DFT results

According to DFT (r2SCAN), the point defect v_Cu⁰ (site 1 of 3) in Ga4Cu3InO8 in Pmm2 (32-atom simulation cell) has a mean radial shift ⟨Δr⟩ of the defect's first neighbours (negative if inward) of 0.080 angstrom and a maximum change in position of a host atom of 0.083 angstrom. At the DFT (PBEsol) level, Ga3NiIr2Ti3 in P-62m shows a bulk modulus B_0 of 190 GPa. According to DFT (r2SCAN), the (0001) surface of BaPb3 in R-3m (14.3 Å film) has a γ_surf of 0.4 J m⁻². According to hybrid DFT (HSE06), a thin (101)-oriented layer of Zn4Cu4Ca (thickness ≈ 11 Å, indices referred to the ordered cell, Au substituted for the outermost Cu) has an electron work function of 4.2 eV. At the DFT (r2SCAN) level, Sn2PtLa2 in C2/m shows a length of lattice vector a of 11.44 angstrom, a length of lattice vector b of 4.710 angstrom, a cell parameter along the c axis of 11.57 angstrom, a D_calc of 8.573 g/cm^3, a nearest-neighbor distance averaged over all atoms of 2.931 angstrom and a β (conventional cell) of 118.0 degrees. At the DFT (r2SCAN) level, BaKSb(11-20) surface in P63/mmc (6.0 Å thick film) shows an ionisation energy of 2.5 eV. At the MACE-MPA-0 (machine-learned potential) level, the (11-20) surface of BaGeAs in P-6m2 (13.7 Å film) shows a γ_surf of 0.3 J m⁻². According to MS-PBEl, Zn3Ni6V2Ta in Cmmm has a density of states N(E) averaged over approximately E_F ± 0.4 eV of 0.633 states/eV per atom.